{"formula": "BaRu2O6", "sg": "F222", "xc": "r2SCAN+rVV10", "E_f [eV atom⁻¹]": -1.64}